{"compound": "IrSi", "space_group": "Pnma", "system": "freestanding 0.86-nm-diameter nanowire oriented along the [001] direction, 26-atom Ir13Si13 repeat unit, axial transport at 300 K", "method": "PBEsol on rescaled r2SCAN geometries", "remark": "not checked against measurements", "ballistic conductance (Fermi level shifted by -0.2 eV) [G₀]": 2.22, "ballistic conductance (Fermi level shifted by -0.1 eV) [G₀]": 2.56, "ballistic conductance (Fermi level shifted by +0.1 eV) [G₀]": 2.68, "ballistic conductance (Fermi level shifted by +0.2 eV) [G₀]": 2.39}
{"compound": "Cu3Al", "space_group": "Pmmn", "system": "freestanding 0.63-nm-diameter nanowire oriented along the [100] direction, a shorter than b, 11 atoms per repeat, as Al3Cu8, 300 K, current along the wire", "method": "PBEsol on rescaled r2SCAN geometries", "remark": "not checked against measurements", "ballistic conductance (Fermi level shifted by -0.2 eV) [G₀]": 4.32, "ballistic conductance (Fermi level shifted by -0.1 eV) [G₀]": 3.95, "ballistic conductance (Fermi level shifted by +0.1 eV) [G₀]": 4.96, "ballistic conductance (Fermi level shifted by +0.2 eV) [G₀]": 5.10}
{"compound": "AuAl2", "space_group": "Fm-3m", "system": "free-standing 1.49 nm diameter [110] nanowire, 41 atoms per repeat, as Al27Au14, 300 K, current along the wire", "method": "PBEsol on rescaled r2SCAN geometries", "remark": "not checked against measurements; partly reconstructed from the ideal cut", "ballistic conductance [G₀]": 11.0, "ballistic conductance per cross-sectional area [×10¹⁵ S/m²]": 0.491, "ratio to the bulk's ballistic conductance per area": 0.685, "ratio to the bulk's conductivity (at the same constant relaxation time)": 0.485}